Computed values

Q: What does optB88-vdW give for a neutral missing Ba atom (4-fold site) in InMgBa4 [P4/mmm] (pure-element reservoirs, 24-atom supercell) (remark: doubtful: it includes the strain energy of another functional's geometry)?
A: The E_form is 1.49 eV.

Task: estimate the HSE result for a neutral missing Zn atom (8-fold site) in Zn3PdRh2 [P4/mmm] (pure-element reservoirs, 24-atom supercell) (remark: doubtful: it includes the strain energy of another functional's geometry).
Answer: E_form 3.35 eV

Task: estimate the r²SCAN result for a neutral C interstitial in Ti2PtCu [P4/mmm] (32-atom cell, from the pure elements).
Answer: E_form -0.65 eV

Task: estimate the HSE result for a neutral missing S atom (next to 1 Hf and 2 Sn) in a sheet of Sn2HfS3Se3 (pure-element reservoirs, 27-atom supercell) (remark: doubtful: it includes the strain energy of another functional's geometry).
Answer: E_form 2.07 eV